DFT results

Calculations on the (001) surface of RhSn (P213) (5.1 Å film) with DFT-LDA yield a ⟨d<sub>NN</sub>⟩ of 2.604 Å, a film thickness measured between the outermost atomic centers of 3.417 Å and a minimum atomic pair distance r<sub>min</sub> of 2.567 Å.
With rev-vdW-DF2, we obtain for iron at the vanadium position in cubic TaV<sub>4</sub>Mo (F-43m, No. 216) (on 1 of 16 sublattice sites) (remark: doubtful: it includes the strain energy of another functional's geometry) a substitution energy E<sub>sub</sub> of -0.48 eV.
With GGA-PBEsol, we obtain for trigonal ScYAlN<sub>3</sub> (11-20) (P3m1, No. 156) (thickness t = 6.3 Å) an EA of 2.06 eV.
Calculations on carbon at the nitrogen position (next to 4 Ge) in rhombohedral SnGe<sub>5</sub>N<sub>8</sub> (R-3m, No. 166) (on 1 of 16 sublattice sites) with PBE+rVV10L yield a calculated width of the largest electronic gap close to E<sub>F</sub> of 1.041 eV and a calculated highest occupied to lowest unoccupied eigenvalue gap of 0.000 eV.
With GGA-PBE, we obtain for the (010) surface of VW (Cmmm) (11.0 Å film) a workfunction of 4.77 eV.
With r²SCAN, we obtain for iron triantimonide skutterudite a density of states N(E) averaged over approximately E<sub>F</sub> ± 0.4 eV of 0.446 states/eV per atom, a spin polarisation in the vicinity of the Fermi level of -78.77 % and a max. atomic spin moment m<sub>s</sub> of 1.280 μB.
Calculations on orthorhombic HgZn<sub>2</sub>Se<sub>3</sub> (100) (Imm2, No. 44) (thickness t = 4.1 Å) with GGA-PBEsol yield a ⟨d<sub>NN</sub>⟩ of 2.406 Å, a film thickness measured between the outermost atomic centers of 2.458 Å and a minimum atomic pair distance r<sub>min</sub> of 2.365 Å.
Calculations on orthorhombic Al<sub>3</sub>PN<sub>2</sub> (Cmc2<sub>1</sub>, No. 36) with PBE+D3(BJ) yield an electron band mass of 0.39 mₑ.
Calculations on cubic KTl<sub>2</sub>Bi (110) (Fm-3m, No. 225) (thickness t = 5.8 Å) with PBE+D3 (remark: doubtful) yield a workfunction of 2.98 eV.
With r²SCAN, we obtain for the neutral arsenic self-interstitial in monoclinic Al<sub>3</sub>Ga<sub>3</sub>As<sub>4</sub>Bi<sub>2</sub> (Cm, No. 8) (supercell size: 48 atoms) a largest displacement of a host atom of 2.059 Å.
With GGA-PBEsol, we obtain for In2Ga8As5Sb5 (P1) a unit-cell edge length a of 4.223 Å, a b lattice parameter of 7.341 Å and a unit cell dimension c of 17.40 Å.
With vdW-DF-cx, we obtain for a neutral germanium vacancy (site 6 of 8) in monoclinic SnSi<sub>3</sub>Ge<sub>4</sub> (Cm, No. 8) (48-atom host supercell, chemical potentials taken from the elemental phases) (remark: doubtful: it includes the strain energy of another functional's geometry) an E<sub>f</sub> of 2.33 eV.
With DFT-LDA, we obtain for antimony at the tantalum position in hexagonal TaVS<sub>4</sub> (P-6m2, No. 187) (on 1 of 4 sublattice sites) (remark: doubtful: it includes the strain energy of another functional's geometry) a substitution energy E<sub>sub</sub> of 5.14 eV.
With TPSS, we obtain for a (001)-oriented slab of scandium nitride (≈9 Å thick, Sc → Y substitution at the outermost Sc sites) (remark: doubtful: the gap is so narrow that the bands may be crossed or inverted) a calculated min. direct gap of 0.095 eV.
Calculations on tetragonal K<sub>3</sub>TaO<sub>8</sub> (I-42m, No. 121) with HSE06@PBE yield a calculated width of the largest electronic gap close to E<sub>F</sub> of 5.627 eV and a calculated highest occupied to lowest unoccupied eigenvalue gap of 5.627 eV.
Calculations on AuBiAsBr (R3m) with DFT-LDA yield a density of states N(E) averaged over approximately E<sub>F</sub> ± 0.2 eV of 0.145 states/eV per atom.